## L12 Ni3Mn
GGA-PBE results
net spin moment: 1.21 μB/atom
experiment: saturation moment per atom 1.1 μB (Cu3Au(L1_2) type, ordered, extrapolated to 0 K, highest reported value)

## Al3PAsSb [Cm], at the lattice parameters of Ga3PAsSb
HSEsol results
theoretical Eg^dir: 1.520 eV